At the DFT (PBEsol) level, the zirconium palladium silicide Zr2PdSi2 (space group #71) shows a bulk resistivity at room temperature of 21.5 μΩ-cm. At the DFT (PBEsol) level, the potassium strontium titanium oxide KSrTi2O6 (space group #123) shows a bulk resistivity at room temperature of 54.9 μΩ-cm. At the DFT (PBEsol) level, the Ti-Mo-Ru compound TiMo2Ru (space group #139) shows a bulk resistivity at room temperature of 19.4 μΩ-cm. At the DFT (PBEsol) level, the Rh-Pt-Al compound RhPt2Al4 (space group #166) shows a bulk resistivity at room temperature of 4.7 μΩ-cm. According to DFT (PBEsol), the Pt-Ga-Al compound Pt2Ga2Al (space group #164) (at the lattice parameters of Ni2Ga2Al) has a bulk resistivity at room temperature of 5.1 μΩ-cm. At the r2SCAN meta-GGA level, the Ta-Ru-Rh-Co compound Ta2Ru2RhCo3 (space group #12) shows a bulk resistivity at room temperature of 16.7 μΩ-cm. At the DFT (PBEsol) level, the indium gold arsenide InAuAs2 (space group #10) shows a bulk resistivity at room temperature of 23.4 μΩ-cm. According to DFT (PBEsol), Sc2SeTe (space group #194) has a bulk resistivity at room temperature of 39.5 μΩ-cm. According to DFT (PBEsol), the Ta-Mo compound TaMo3 (space group #10) has a bulk resistivity at room temperature of 4.4 μΩ-cm. According to DFT (PBEsol), the strontium palladium aluminum silicide SrPdAlSi2 (space group #119) has a bulk resistivity at room temperature of 16.9 μΩ-cm. According to r2SCAN meta-GGA, the magnesium titanium zirconium carbide MgTiZr2C (space group #123) has a bulk resistivity at room temperature of 37.1 μΩ-cm. At the DFT (PBEsol) level, the Ba-Sr-Pt compound BaSrPt (space group #107) shows a bulk resistivity at room temperature of 56.5 μΩ-cm. According to DFT (PBEsol), LaAgCuAl3 (space group P-6m2) (on the lattice of LaAgCuZn3) has a bulk resistivity at room temperature of 15.4 μΩ-cm. According to r2SCAN meta-GGA, the La-Pd-Cu compound La2PdCu3 (space group #25) has a bulk resistivity at room temperature of 32.5 μΩ-cm. According to DFT (PBEsol), V4AuAlC2 (space group P-6m2) has a bulk resistivity at room temperature of 20.1 μΩ-cm. At the DFT (PBEsol) level, aluminum diboride (space group #191) (remark: doubtful) shows a bulk resistivity at room temperature of 3.6 μΩ-cm. At the r2SCAN meta-GGA level, Heusler AuAgZn2 shows a bulk resistivity at room temperature of 6.6 μΩ-cm. According to DFT (PBEsol), the niobium tantalum tungsten silicide NbTaW2Si2 (space group #42) (at the lattice parameters of HfTaW2Si2) has a bulk resistivity at room temperature of 56.3 μΩ-cm. At the DFT (PBEsol) level, the Ag-Al-Sn compound AgAlSn (space group #216) (remark: doubtful: two programs disagree under PBEsol) shows a bulk resistivity at room temperature of 14.7 μΩ-cm. According to DFT (PBEsol), the vanadium tantalum phosphide VTaP2 (space group #164) has a bulk resistivity at room temperature of 28.9 μΩ-cm. According to r2SCAN meta-GGA, the Sc-Rh-Ag compound ScRh2Ag (space group #123) has a bulk resistivity at room temperature of 30.0 μΩ-cm. At the r2SCAN meta-GGA level, MnP-type nickel monosilicide (space group #62) shows a bulk resistivity at room temperature of 9.3 μΩ-cm. In experiments on it, the resistivity is 14 μΩ cm. At the DFT (PBEsol) level, BaRu2AsP (space group #107) shows a bulk resistivity at room temperature of 24.1 μΩ-cm. According to DFT (PBEsol), the magnesium lanthanum rhodium silicide MgLaRhSi2 (space group #119) has a bulk resistivity at room temperature of 24.6 μΩ-cm.